Cd2Hg2ZnSe2S3 (Cm) by HSE06 → energy of mixing from Cd2Hg2ZnS5 and Cd2Hg2ZnSe5 in the Cm structure -0.819 meV/atom